Computed values

Task: estimate the RPBE on r2SCAN+rVV10 geometries result for a shorted capacitor of polar (Pca21) Hf0.5Zr0.5O2 (001) between Mo(110) electrodes (8 cation planes thick, ordered alloy, bcc Mo strained to fit the film, abrupt single-domain model, polarization counted from cubic fluorite, with 1/2 O removed and 1/2 F added for each outermost cation at its top interface, polarized toward the top interface) (remark: not checked against measurements).
Answer: top-contact Schottky barrier for electrons minus that of the stoichiometric contact 0.09 eV

Q: What does transition-state theory on optB88-vdW//r2SCAN+rVV10 give for the reaction MoCl5 → MoCl4* + Cl* at a full inhibitor layer of acetic acid (bound by AcOH + OH* → C2H3O2* + H2O; 5.4 per nm²), less one molecule per cell, on a-Al2O3 slab with 7.2 surface OH per nm² (surface cell area 1.11 nm², p = 10 Pa) (remark: not checked against measurements; a structure isn't fully relaxed; from a constrained structure, not a true saddle; one patch of a glass that a learned potential made; the reference layer relaxed to a lower form; the slab has a lower form; with estimated vibrations)?
A: The common logarithm of the forward reaction rate coefficient (per second, from the adsorbed state) at 400 °C is -6.4.

Task: estimate the PBEsol ΔSCF on r2SCAN geometries result for S on O's site next to a vacancy of Zn in wurtzite ZnO [P63mc] (charge -2, atom: O with 3 Zn at 1.88 to 1.89 Å, 2.3 Å from the defect) (remark: such values missed their lab check).
Answer: EB(O 1s) − EB(O 1s, perfect crystal) -1.77 eV

Task: estimate the transition-state theory on r2SCAN+rVV10 result for (cyclopentadienyl)tris(dimethylamido)hafnium adsorbed on a full inhibitor layer of benzotriazole (bound by benzotriazole → C6H4N3* + ½ H2; 4.7 per nm²), less one molecule per cell, on bare Cu(111) (1.48 nm² cell) (remark: not checked against measurements; with estimated vibrations).
Answer: activation energy of non-dissociative desorption at 250 °C (Arrhenius) 0.72 eV, log10(ν_des / s⁻¹) for desorption of the intact molecule at 250 °C 19.1, log10(k_des/s⁻¹) for molecular desorption at 150 °C 10.5 and log10(k_des/s⁻¹) for molecular desorption at 250 °C 12.2

Q: What does r2SCAN give for cleavage on the (111) plane of PtAl2 [Fm-3m] (fluorite-type structure, cut between atomic planes 1.70 Å apart, with Al outermost on both sides)?
A: The traction at a rigid opening displacement of 1.05 Å is 13.8 GPa, the traction at a rigid opening displacement of 1.4 Å is 9.86 GPa, the traction at a rigid opening displacement of 1.9 Å is 5.59 GPa, the traction at a rigid opening displacement of 2.6 Å is 2.30 GPa and the traction at a rigid opening displacement of 3.6 Å is 0.57 GPa.

Q: What does HSE06 on r2SCAN geometries give for an In atom (neighbours O at 2.01, 2.06, 2.06 and 2.15 Å; nearest metal Zn at 3.00 Å; 5.1 Å from the defect) at an O vacancy (charge +1; the missing O was bonded to 2 Ga and 2 Zn; nearest metals Ga at 1.7 Å, Ga at 1.9 Å, Zn at 2.5 Å, Zn at 3.3 Å and Zn at 3.7 Å) in amorphous InGaZnO4 of low density (5.24 g/cm³) (remark: a learned potential made the glass; this form is never the stable one in HSE06)?
A: The s-projected atomic spin population (PAW sphere) is 0.005 electrons, the p-projected spin density integrated over the atomic PAW sphere is 0.005 electrons and the d-orbital spin population in the atom's PAW sphere is 0.001 electrons.

Q: What does RPBE//rev-vdW-DF2 give for AlCl3 adsorbed on Al/Ir-terminated IrAl(110) (remark: the same calculation in rev-vdW-DF2 missed its lab check on binding energies)?
A: The free energy of adsorption with harmonic vibrational contributions at 200 °C and 10 Pa is 0.19 eV, the free energy of adsorption with harmonic vibrational contributions at 300 °C and 10 Pa is 0.45 eV and the free energy of adsorption with harmonic vibrational contributions at 400 °C and 10 Pa is 0.69 eV.

Q: What does PBEsol give for randomly placed B atoms on Si sites in cubic NiSi2 [Fm-3m, no. 225] (defect-to-lattice-site ratio 12.1:100, corresponding to 18% of the silicon positions)?
A: The minimum interatomic distance r_min for B-B pairs is 1.89 Å, the smallest separation between any boron atom and its nearest nickel neighbour is 1.96 Å, the smallest separation between any boron atom and its nearest silicon neighbour is 2.08 Å, the minimum interatomic distance r_min for Ni-Ni pairs is 2.69 Å, the smallest separation between any nickel atom and its nearest silicon neighbour is 2.16 Å and the minimum interatomic distance r_min for Si-Si pairs is 2.47 Å.

Task: estimate the LAK + Boltzmann transport with a constant mean free path result for monoclinic La4C5Cl2 [C2/m, no. 12] (r2SCAN-optimized geometry with lattice parameters b < c < a) (remark: the same calculation in r2SCAN missed its lab check).
Answer: direction-averaged initial slope dρ_H/dB of the ordinary Hall resistivity at 295 K (negative if electron-like) -4.28 ×10⁻¹⁰ m³/C

Q: What does rev-vdW-DF2 with HSE06 band edges give for a substitutional Nb dopant in diamond cubic Si [Fd-3m, no. 227] (each chemical potential set to the energy per atom of the pure element) (remark: not checked against measurements)?
A: The midgap formation energy is 3.25 eV and the most stable charge state with the Fermi level at midgap is 0.00 e.

Task: estimate the ωB97M-V//PBE0-D3(BJ) result for gaseous Pt(MeCp)(CH3)3.
Answer: electronic ground-state spin multiplicity 1

Task: estimate the harmonic transition-state theory on RPBE//rev-vdW-DF2 result for the elementary step CH2CH* + * → CH2* + CH* on Co(0001).
Answer: log10 k_fwd (s⁻¹) at 200 °C 4.0, log10 k_fwd (s⁻¹) at 300 °C 5.6, log10 k_fwd (s⁻¹) at 400 °C 6.7 and log10(k_rev/s⁻¹) at 300 °C, per site at unit coverages 6.8

Task: estimate the r2SCAN+rVV10 result for the etch step (*CH2)2(*O)SiF + H(g) → (*CH2)(*O)SiF• + *CH3 (H• breaking the Si-C back bond, from the C side; CH2 in place of two of the site's O neighbours) on hydroxylated α-cristobalite SiO2(101) surface with a single-silanol density of 4.9 OH/nm² (simulation cell with a 1.63 nm² cross-section parallel to the surface) (remark: this method missed its lab check on barriers; semilocal DFT tends to lower or remove radicals' barriers; the product probably lies well above its usual form).
Answer: reverse barrier 1.36 eV

Task: estimate the ωB97M-V/SMD//B3LYP-D4 result for the intermediate in the aqueous oxidation of the Si-H bond of Si(SiH3)2(OH)-H (a cluster model of silicon) by HO2⁻ (3 further explicit waters, etchant at 1 mol/L, multistep oxidation; at this point: adduct).
Answer: Wiberg bond order (WBO) of the silicon–hydrogen bond to the leaving group 0.87, IAO atomic charge at the Si centre 0.73 e and IAO partial charge of the leaving hydrogen atom -0.18 e

Task: estimate the HSE06 on r2SCAN geometries result for an O atom (bonded to 1 In and 3 Zn; 3.57 Å from the defect) at an O vacancy (charge +2; the missing O was bonded to 1 In, 1 Ga and 2 Zn; nearest metals Zn at 1.7 Å, In at 2.3 Å, Ga at 2.5 Å, Zn at 3.1 Å and Zn at 3.3 Å) in non-crystalline In–Ga–Zn oxide with [In]:[Ga]:[Zn] = 1:1:2 (remark: such values missed their lab check; a learned potential made the glass; includes a lasting rearrangement of the glass).
Answer: C_Q(¹⁷O) -1.75 MHz

Q: What does optB88-vdW//rev-vdW-DF2 give for HCOOH/Mo(110) with 1.7 preadsorbed C6H5C2H5 per nm² (1.75 nm² cell, PhEt: ethylbenzene) (remark: the same calculation in rev-vdW-DF2 missed its lab check on clean surfaces; the search may have missed a lower arrangement of the layer; the clean surface's cell may differ in width)?
A: The ΔE_ads relative to the clean surface (positive = weaker adsorption) is -0.04 eV.

Task: estimate the DD-r2SCAN result for W at an interstitial site in wurtzite GaN (spin magnetic moments of 0 and 1 μB in charge states +4 and +3, respectively, metastable in charge state +3) (remark: such values missed their lab check).
Answer: vertical emission energy for radiative capture of an electron by the defect in charge state +4 1.17 eV, vertical excitation energy from the defect level to the CBM, initial charge state +3 3.07 eV, vertical emission energy for radiative capture of a hole by the defect in charge state +3 0.62 eV and vertical photoionization energy for hole emission from charge state +4 2.52 eV

Task: estimate the ωB97M-V//ωB97X-D3(BJ) result for the gas-phase dissociative ionization e⁻ + CuCp(PF3) → CuCp + PF3⁺ + 2 e⁻ (remark: not checked against measurements).
Answer: reaction threshold energy from thermochemistry at 0 K 13.12 eV

Q: What does HSE06 give for an interfacial O vacancy in the SiO2/Si(001) model 2 (3.9 Å deep in the a-SiO2 layer measured from interface 1, bonded to 2 Si) (remark: one site in one model; shallow levels aren't counted)?
A: The single stable charge state over the full range of EF in the Si gap is 0.00 e.

Q: What does RPBE//rev-vdW-DF2 give for the reaction SiH2Cl* → SiH2* + Cl* on Si-terminated IrSi(011) (axes b < a < c)?
A: The activation energy from the adsorbed reactant is 0.16 eV.

Task: estimate the r2SCAN on HSE06 geometries result for a Zn substitutional on Ga in beta-Ga2O3 [C2/m, no. 12] (charge 0, spin 1/2, on the Ga site with 4 O at a mean 1.84 Å, about Cs symmetry, nucleus: Zn with 4 O at 1.89 to 2.02 Å, part of the defect, 2.02 Å from the atom with the most spin) (remark: the isotropic part lacks core polarization).
Answer: a_iso(⁶⁷Zn) -24.0 MHz and axial component (A∥ − A_iso)/2 of the ⁶⁷Zn hyperfine tensor 4.84 MHz

Task: estimate the unimolecular rate theory on ωB97M-V//PBE0-D3(BJ) result for gaseous BH2F (10 Pa in 100 Pa N2) (remark: this method missed its lab check on main-group rates).
Answer: log10 of the total unimolecular decomposition rate constant in s⁻¹ at 100 °C, one-step channels -44.2, log10 of the total unimolecular decomposition rate constant in s⁻¹ at 200 °C, one-step channels -32.5, log10 of the total unimolecular decomposition rate constant in s⁻¹ at 300 °C, one-step channels -24.9 and log10 of the total unimolecular decomposition rate constant in s⁻¹ at 400 °C, one-step channels -19.5

Task: estimate the PBEsol on rescaled r2SCAN geometries result for a free-standing 0.62 nm diameter [110] nanowire of cubic CoSi2 [Fm-3m, no. 225] (9-atom Co3Si6 repeat unit) (remark: functionals differ widely on its moments).
Answer: density of states at the Fermi level 1.01 states/(eV atom)

Q: What does ωB97X-D3(BJ) give for gas-phase H2O activation by CuCl through oxidative addition to yield CuH(OH)Cl?
A: The Hirshfeld charge of Cu in the first reactant is 0.42 e, the reacting O-H bond distance in reactant 2 is 0.96 Å, the O–H Mayer bond order in the second reactant (reacting bond) is 1.00 and the Hirshfeld (stockholder) charge of oxygen in the second reactant is -0.33 e.

Task: estimate the HSE06 result for missing O atom near the interface of amorphous SiO2 with amorphous InGaZnO4 (interface 1, depth 4.2 Å into a-InGaZnO4, CN(Ga) = 1, CN(In) = 2) (remark: one site in one model; one charge is only metastable; the glass itself may hold the carrier; a nearby site is lower; a lower state of another sort isn't counted; a lower structure may be missing; this method missed its lab check).
Answer: ε(+2/+1) − E_VBM, a-InGaZnO4 2.79 eV, trap depth below the conduction band of amorphous InGaZnO4, +2/+1 transition -0.16 eV, ε(+2/+1) − E_VBM, a-SiO2 3.15 eV and trap depth below the conduction band of amorphous SiO2, +2/+1 transition 4.32 eV

Task: estimate the ωB97M-V//ωB97X-D3(BJ) result for dissociative electron ionisation of an isolated NO2 molecule into NO⁺, atomic oxygen and 2 outgoing electrons (remark: not checked against measurements).
Answer: reaction threshold energy from thermochemistry at 0 K 12.45 eV

Q: What does RPBE give for interstitial F at the (111) twin boundary in MnP-type NiSi (one solute atom per 1.14 nm²) (remark: not checked against measurements; the cut leaves faces that lie above the crystal's plain ones)?
A: The Rice-Wang ΔW_sep per solute, most favorable free-surface site on either side of the fracture (< 0 embrittling) is -3.65 eV.

Q: What does r2SCAN+rVV10 give for one Mo atom on free-standing monolayer 1H-MoS2 with a 21.8° tilt boundary of pentagons and heptagons, with Mo-Mo bonds (at the energy maximum along the penetration reaction coordinate) (remark: the spin state depends on the k-mesh)?
A: The Hirshfeld magnetic moment of Mo is 0.01 μ_B and the total spin magnetic moment is 2 μ_B.

Task: estimate the ωB97M-V/C-PCM//B3LYP-D4 result for Si–O bond cleavage in SiF3-OSiH3 (a cluster model of SiO2) by H2PO4⁻ in aqueous solution (3 additional explicit water molecules, 1 M etchant, associative mechanism) (remark: this method missed its lab check; the change with temperature is unreliable).
Answer: per-bond log10 TST rate (rate in s⁻¹) for 1 M etchant at T = 80 °C 7.4 and per-bond log10 TST rate (rate in s⁻¹) for 1 M etchant at T = 160 °C 6.8

Task: estimate the PBEsol + Landauer transport result for magnesium replacing aluminum at a Σ5 (310)[001] symmetrical tilt boundary in CsCl-structured RuAl (1.18 at/nm² of solute) (remark: the same calculation in r2SCAN missed its lab check on pure metals' clean boundaries; may not be converged).
Answer: increase in resistance-area product over the clean boundary 0.030 fΩ m², resistance–area product (RA) 2.28 fΩ m², R̄ 74.9 % and G/A (Landauer) 0.3289 ×10¹⁵ S/m²

Task: estimate the PBE0-D3(BJ) on r2SCAN+rVV10 geometries result for the reaction Si-O + HBr → Si-Br + H-O of one molecule with one Si-O bond in amorphous carbon-doped silicon oxide (SiCOH) with a methyl/Si molar ratio of two thirds (represented by Si27C18O45H54) (single site chosen for a low-energy transition state: bond length 1.63 Å, Si under attack with 3 O and 1 C neighbors, departing O with 2 Si neighbors and a bond angle of 140°) (remark: the glass is a bond-switching model).
Answer: theoretical Γ-point band gap of the cell before the molecule is introduced 7.88 eV, theoretical band gap Eg of the simulation cell (Γ point, pre-reactive complex) 7.49 eV, theoretical Γ-point band gap of the cell at the transition state 7.04 eV and theoretical Γ–Γ gap of the periodic cell in the product configuration 7.75 eV

Q: What does r2SCAN give for P42/nmc tetragonal ZrO2, Gd on 6.25% of cation sites, compensating O vacancies on 1.56% of O sites (εxx = εyy = +2% referred to the polar phase's (001) plane, this phase's own lowest-energy orientation, one SQS realization, Zr30Gd2O63) (remark: the same calculation in r2SCAN+rVV10 missed its lab check; the tetragonal cell is distorted, and is tetragonal only on average)?
A: The energy relative to the polar orthorhombic Pca2_1 film is -1.9 meV per formula unit.